{"formula": "tetragonal Ni4Au3", "sg": "I4/mmm, #139", "xc": "PBEsol", "volume [Å³/atom]": 13}